Calculated properties

interstitial H near the SiO2/Si(001) interface with 1.5% in-plane biaxial tension (depth of 1.2 Å in amorphous SiO2 from interface 1, 1 Si neighbor(s) in charge state +1, 1 H neighbor(s) in charge state -1) was studied in TASK (remark: one site in one model; includes a wider rearrangement of the stack; its rebonding leaves an atom further out short of a bond; the defect moves or rebonds away from this site; not converged with the cell's size; its depth differs with its charge; the same calculation in HSE06 missed its lab check), where its transition level above valence band of Si (+1/-1) equals 0.45 eV. Within r2SCAN, an O atom (bonded to 1 In, 1 Ga and 1 Zn; 3.30 Å from the defect) at interstitial H (charge -1; as H on metal; nearest metals Ga at 1.6 Å, Zn at 2.1 Å, In at 2.8 Å, Zn at 3.0 Å and Zn at 3.2 Å) in amorphous In-Ga-Zn oxide (In:Ga:Zn = 1:2:1) (remark: not checked against measurements; a learned potential made the glass; usually not the lowest form at this charge; without the cell's charged background, about 0.2 eV higher per unit of positive charge; with the core hole its sign may differ) is found to have an initial-state O 1s binding-energy shift (relative to its element's mean in the defect-free film) of -0.12 eV and an initial-state O 1s binding-energy shift (relative to the same atom without the defect) of -0.10 eV. Within r2SCAN+rVV10//rev-vdW-DF2, the reaction Ir(MeCp)(cod)* → Ir(cod)* + (MeCp)* on Ir(111) precovered with 3.7 NH per nm² (1.61 nm² cell, cod: 1,5-cyclooctadiene) (remark: the same calculation in rev-vdW-DF2 missed its lab check on clean surfaces' barriers; the layer has a lower arrangement that the search missed; the barrier may be too high, as the path starts above the reactants' lowest state; the search may have missed a lower arrangement of the layer; the saddle is mainly another motion than the bond's breaking; it binds differently on the clean surface; the clean surface's value is doubtful) is found to have an energy of the transition state less that on the clean surface, both relative to the gas of 0.90 eV. Within HSE06, As substituting for Ga near the pseudomorphic In0.5Ga0.5As/InP(001) interface (In0.5Ga0.5As side of interface 1, depth 5.2 Å, 4 As first neighbours) (remark: one site in one model; this method missed its lab check) is found to have a vertical level above valence band of In0.5Ga0.5As (charge +2 to +1) of 0.37 eV, a relaxation energy after the vertical transition (charge +2 to +1) of 0.18 eV, a vertical level above valence band of In0.5Ga0.5As (charge +1 to +2) of 0.03 eV, a relaxation energy after the vertical transition (charge +1 to +2) of 0.17 eV and a mass-weighted displacement ΔQ between the charge states (+2/+1) of 2.2 amu^½ Å. the reaction MoHCp2Cl* + H* → MoCp2Cl* + H2* on Mo(110) was studied in r2SCAN+rVV10//rev-vdW-DF2 (remark: this method puts whole depositions too far uphill; an adsorbate's ring lies on the surface, and has nearly left its metal), where its reaction energy (each species adsorbed separately) equals 1.08 eV. Pb-site Gd (Gd_{Pb}) in Pb2ZrTiO6 (PZT 50/50) [R3m] (Wyckoff 3a site with 9 O neighbours, mean distance 2.77 Å, chemical potentials set to the elemental phases) was studied in rev-vdW-DF2 with HSE06 band edges (remark: the guest's 4f shell is frozen; not checked against measurements), where its formation energy with Fermi level in mid gap equals -5.35 eV and its most stable charge with Fermi level in mid gap equals 1 e. Within ωB97M-V/C-PCM//B3LYP-D4, the aqueous cleavage of the Si-O bond of Si(NH2)3-OSiH3 (a cluster model of silicon oxynitride) by HO2⁻ (keeping its O-O bond) (3 additional explicit water molecules, 1 M etchant, associative mechanism) (remark: this method missed its lab check) is found to have a Gibbs energy of the third intermediate relative to the separated reactants (adduct, 25 °C) of 23.7 kJ/mol, a Gibbs energy of the fourth transition state relative to the separated reactants (Si-O breaks, 25 °C) of 63.7 kJ/mol and a Gibbs energy of the product complex relative to the separated reactants (25 °C) of 18.0 kJ/mol. The ligand transfer O* + SiF4 → O-SiF3* + F*, which hands F to a top In atom (originally bonded to 5 O) on clean bixbyite In2O3(111) (simulation cell with a 1.78 nm² cross-section parallel to the surface) was studied in r2SCAN+rVV10 (remark: the saddle covers only a later part of the step), where its Bader charge of the reacting In atom at the transition state equals 1.98 e, its Bader charge of the reacting O atom at the transition state equals -1.52 e, its Bader charge of the reacting Si atom at the transition state equals 3.37 e and its Bader charge of the reacting F atom at the transition state equals -0.79 e. Within r2SCAN, a Ga atom (bonded to 4 O at 1.81 to 1.87 Å) (the higher in coupling of 2 such) in amorphous Ga-Zn oxide (Ga:Zn = 1:2) (defect-free, quenched sample 5) (remark: such values missed their lab check; a learned potential made the glass) is found to have a quadrupole coupling C_Q of ⁷¹Ga of 13.4 MHz and a field-gradient asymmetry η of 0.45. the aqueous cleavage of the Si-O bond of SiF-O at a bridgehead of the cage Si(OSiH2O)3SiH (a cluster model of SiO2) by HF (3 additional explicit water molecules, 1 M etchant, associative mechanism) was studied in ωB97M-V/SMD//B3LYP-D4 (remark: this method missed its lab check; the change with temperature is unreliable), where its Gibbs energy barrier at 80 °C (largest rise from the reactants or any minimum reached first) equals 66.1 kJ/mol and its log10 of the Eyring rate per bond in s⁻¹ (80 °C, 1 mol/L of etchant) equals 3.1. Within PBEsol, the band of the bend of OH bonded to two Hf (the highest in wavenumber of 5 such; one mode per cell) at the reacting site after the step O-H* + TiCl4 → O-TiCl3* + HCl on OH-covered monoclinic HfO2(-111) (2.3 terminal OH nm⁻², 2.3 bridging OH nm⁻²) (cell covering 1.3 square nanometres) (remark: not checked against measurements; the product may have lower forms; rough, from few k-points) is found to have an infrared intensity (per cell, summed over both in-plane directions) of 120 km/mol. an extra Y atom in amorphous SiOCN with 11% H (mean over cells' lowest sites) was studied in r2SCAN (remark: not checked against measurements; the glass is a bond-switching model; charge or spin leaves the guest in some cells), where its transition level above valence band (+1/0) equals 3.37 eV.